DFT-r2SCAN gives V_O plus 2 N replacing 2 neighboring O, near the a-HfO₂/a-In₂O₃ heterointerface (6.5 Å deep in a-In₂O₃, measured from interface 1) (remark: one site in one model; a lower structure may be missing; involves a charge at which two N have bonded as N2 or its anion; the defect moves or rebonds away from this site; includes a wider rearrangement of the stack; not checked against measurements) a passivation energy relative to N₂ and O₂ molecular reservoirs (negative = exothermic), EF at midgap of amorphous In₂O₃ of 1.23 eV.